compound; case; theory; remark; result
bare (0001) surface of α-Al₂O₃; "surface Al atom (bonded to 3 O, and to C of the adsorbate; 0.3 Å above the adsorbate-free surface's top heavy atom) beside reacted CF2 (split into CF (on Al and O) and F (on Al)), adsorbate coverage of 0.73 per nm²"; PBEsol ΔSCF on r2SCAN+rVV10 geometries; "its lab check passed, but had no case like this; its calibration, in a metal, may not carry over; other products may be lower"; core-level Al 2p3/2 binding energy (from the vacuum level of the adsorbate-free surface, calibrated to one measured line) 78.76 eV
clean (110)-oriented NiAl surface; "surface Al atom (bonded to 6 Ni and 4 Al, and to C of the adsorbate; level with the adsorbate-free surface's top heavy atom) beside intact adsorbed CH2, adsorbate coverage of 1.08 per nm²"; PBEsol ΔSCF on r2SCAN+rVV10 geometries; "its lab check passed, but had no case like this; its calibration, in a metal, may not carry over"; core-level Al 2p3/2 binding energy (from the Fermi level, calibrated to one measured line) 72.77 eV